Simulation summary

reaction of Al(N(CH₃)₂)2* with CuI* to form Al(N(CH₃)₂)2I* and Cu* on aluminum-terminated θ-CuAl₂(001) by harmonic transition-state theory on optB88-vdW//rev-vdW-DF2 (remark: the same calculation in rev-vdW-DF2 missed its lab check on barriers; the surface itself rearranges) -> log10 of the reverse rate constant in s⁻¹ at 300 °C, per site at unit coverages 7.4
the reaction SiF2N(CH3)2* → SiFN(CH3)2* + F* on Si-terminated tetragonal MoSi2(112) by harmonic transition-state theory on optB88-vdW//rev-vdW-DF2 (remark: the same calculation in rev-vdW-DF2 missed its lab check on barriers; the surface itself rearranges) -> log10 of the reverse rate constant in s⁻¹ at 300 °C, per site at unit coverages 8.0
reaction TiF4* + Si* → TiF3* + SiF* on Si-terminated C54-TiSi2(111) by harmonic transition-state theory on r²SCAN+rVV10//rev-vdW-DF2 (remark: the same calculation in rev-vdW-DF2 missed its lab check on barriers; the saddle is only one stage's, and another may be higher; DFT didn't follow the whole path) -> log10 of the reverse rate constant in s⁻¹ at 300 °C, per site at unit coverages 6.2
bond scission of adsorbed N₂O that gives NO* and N* on molybdenum (110) by harmonic transition-state theory on RPBE//rev-vdW-DF2 (remark: it probably has a faster way to split; only an estimate, as no saddle converged; a reactant or product has no intact minimum) -> log10 of the reverse rate constant in s⁻¹ at 300 °C, per site at unit coverages -8.1
reaction acac* + HI* → Hacac* + I* on Ru(0001), Hacac: acetylacetone (enol), acac: acetylacetonate by harmonic transition-state theory on optB88-vdW//rev-vdW-DF2 (remark: the same calculation in rev-vdW-DF2 missed its lab check on barriers) -> log10 of the reverse rate constant in s⁻¹ at 300 °C, per site at unit coverages -1.1
the reaction BH3* + Cl* → BH2* + HCl* on Rh(111) precovered with 4.0 Cl per nm², 1.01 nm² cell by harmonic transition-state theory on RPBE//rev-vdW-DF2 (remark: an adsorbed state may be short-lived; only an estimate, as no saddle converged) -> log10 of the reverse rate constant in s⁻¹ at 300 °C, per site at unit coverages 12.3
Al(CH₃)₂I(ads) → Al(CH₃)₂(ads) + I(ads) on Al-terminated Al₃Ti(110) by harmonic transition-state theory on r²SCAN+rVV10//rev-vdW-DF2 (remark: the same calculation in rev-vdW-DF2 missed its lab check on barriers; no saddle, as the path falls straight to the products; further bonds break past the saddle) -> log10 of the reverse rate constant in s⁻¹ at 300 °C, per site at unit coverages 11.3, log10 of the fraction of gas-phase collisions with the surface that lead to reaction at 300 °C 0.0
*AlFI₃ → *AlFI₂ + *I on the Al/Rh-terminated RhAl(110) facet by harmonic transition-state theory on optB88-vdW//rev-vdW-DF2 (remark: the same calculation in rev-vdW-DF2 missed its lab check on barriers; a bond is so stretched that an adsorbate may be little more than its pieces; the barrier may be too low, as DFT didn't follow the whole path) -> log10 of the reverse rate constant in s⁻¹ at 300 °C, per site at unit coverages 7.3
the reaction AlH2I* → AlHI* + H* on Al-terminated γ-TiAl(110) by harmonic transition-state theory on r²SCAN+rVV10//rev-vdW-DF2 (remark: the same calculation in rev-vdW-DF2 missed its lab check on barriers; the slab's lower magnetic state isn't used) -> log10 of the reverse rate constant in s⁻¹ at 300 °C, per site at unit coverages 8.7, log10 of the fraction of gas-phase collisions with the surface that lead to reaction at 300 °C 0.0
Al(CH₃)₃(ads) → Al(CH₃)₂(ads) + CH₃(ads) on mixed-terminated (Al/Ir) IrAl(110) by harmonic transition-state theory on rev-vdW-DF2 (remark: this method missed its lab check on barriers; the path may not begin at the reactant's pose; no saddle was found on the path) -> log10 of the reverse rate constant in s⁻¹ at 300 °C, per site at unit coverages 11.0, log10 of the fraction of gas-phase collisions with the surface that lead to reaction at 300 °C 0.0
surface reaction NH₃(ads) + F(ads) → NH₂(ads) + HF(ads) on Si-terminated IrSi(011) (lattice parameters b < a < c) by harmonic transition-state theory on optB88-vdW//rev-vdW-DF2 (remark: the same calculation in rev-vdW-DF2 missed its lab check on barriers; a lower minimum than the products' lies just after the saddle; no saddle was found on the path) -> log10 of the reverse rate constant in s⁻¹ at 300 °C, per site at unit coverages 11.8
MoO(NH₂)Cl₄* → MoOCl₄* + NH₂* on the Mo/N-terminated β-Mo₂N(001) surface by harmonic transition-state theory on r²SCAN+rVV10//rev-vdW-DF2 (remark: the same calculation in rev-vdW-DF2 missed its lab check on barriers; the barrier may be too low, as DFT didn't follow the whole path) -> log10 of the reverse rate constant in s⁻¹ at 300 °C, per site at unit coverages -6.7
reaction W((CH3)3CN)* + O* → W(CH3C(CH2)(CH3)N)* + OH* on W(110) by harmonic transition-state theory on RPBE//rev-vdW-DF2 (remark: the barrier may be far too high, as the path may not begin at the reactant's lowest pose) -> log10 of the reverse rate constant in s⁻¹ at 300 °C, per site at unit coverages 3.5
reaction Co(tmeda)(C2H5)Cl* → Co(tmeda)(C2H4)Cl* + H* on Al/Co-terminated CoAl(110), tmeda: tetramethylethylenediamine by harmonic transition-state theory on optB88-vdW//rev-vdW-DF2 (remark: the same calculation in rev-vdW-DF2 missed its lab check on barriers; a pose with a barely broken bond is lower; the program warned about an electronic state) -> log10 of the reverse rate constant in s⁻¹ at 300 °C, per site at unit coverages 0.5
the reaction SiCl3F* → SiCl3* + F* on Ni-terminated δ-Ni2Si(100) (axes b < a < c) by harmonic transition-state theory on RPBE//rev-vdW-DF2 (remark: only an estimate, as no saddle converged) -> log10 of the reverse rate constant in s⁻¹ at 300 °C, per site at unit coverages 1.3, log10 of the fraction of gas-phase collisions with the surface that lead to reaction at 300 °C -13.8
Si₂Cl₆* dissociation to 2 SiCl₃* on the Ni/Si termination of NiSi(111) by harmonic transition-state theory on RPBE//rev-vdW-DF2 (remark: only an estimate, as no saddle converged) -> log10 of the reverse rate constant in s⁻¹ at 300 °C, per site at unit coverages -10.4, log10 of the fraction of gas-phase collisions with the surface that lead to reaction at 300 °C -18.5